DFT results

compound & symmetry & theory & conduction-band effective mass [m_e] \\
\hline
LiTaRuSi & F-43m & rMS-RPBEl & 0.34 \\